Computed values

We ran PBE+D3(BJ) on TaNbW2S8 in Pmm2 (ε_biax = +4.5% in the (010) plane) and found that its lattice parameter along the a axis is 3.377 Å, its cell length b is 11.80 Å, its c-axis lattice parameter is 5.860 Å, its density ρ is 6.383 g/cm^3, its mean nearest-neighbour distance is 2.448 Å and its shortest Nb–neighbor distance in the first coordination shell is 2.479 Å. When CrMoN2 in P-3m1 (ε_biax = -1% in the (0001) plane) is calculated with DFT-PBEsol, the perpendicular strain ε⊥ along the (0001) normal is 0.536 %.